Computed values

r2SCAN predicts that intermetallic Co5Pt4 (C2/m) has a density of 15.11 g/cm³, a cohesive energy of 5.22 eV/atom and a states at Fermi level of 0.742 per eV per atom.

r2SCAN+rVV10 gives the (331) surface of Os2HfSn (Fm-3m) a surface energy of 2.91 J/m2.

r2SCAN+rVV10 predicts that NiRhBi4 (P2/m) has a density of 11.46 g/cm³, an energy above competing phases of 12 meV/atom, a cohesive energy of 3.59 eV/atom and a states at Fermi level of 0.38 per eV per atom.

the study of a defect (r2SCAN, against HSE06's band edges, with one trapped carrier's self-interaction removed) gives Be on Al's site in ZnAlON (Pmc21) a dopant's formation energy in mid-gap of 1.77 eV.

r2SCAN gives the tantalum silver aluminum carbide Ta4Ag3Al4C2 (R3m) a net moment of 0.00 μB/atom.

r2SCAN+rVV10, harmonic gives Mg2Sn5Te8 (P-3m1) a lowest optical phonon at Γ (negative if imaginary) by r2SCAN of 14 cm⁻¹, a highest phonon at Γ without the LO shift by r2SCAN of 294 cm⁻¹, a lowest phonon among the waves that double the cell (negative if imaginary) by r2SCAN of -9 cm⁻¹ and a top of the phonon spectrum by r2SCAN of 300 cm⁻¹.

r2SCAN predicts that a (111) slab of potassium aluminum oxide KAl3O5 (P212121) has a surface energy of 1.25 J/m2.

r2SCAN gives the hafnium zirconium lead boride Hf3Zr2Pb2B8 (P-6m2) an energy of formation of -0.85 eV/atom.

r2SCAN+rVV10 predicts that AgTaMo2S6 (Cmcm) has an energy of formation of -0.95 eV/atom.

r2SCAN+U+rVV10, Reuss's bound at 300 K predicts that CuAs2O4 (P42/mbc) has a Reuss bulk modulus at 300 K by r2SCAN+U of 37.9 GPa.

HSE06 predicts that the chromium tantalum oxide CrTa2O8 (Pnma) has a calculated least direct gap of 2.77 eV.

r2SCAN gives intermetallic Ta3Co6Ga2Al (Immm) an energy of formation of -0.41 eV/atom.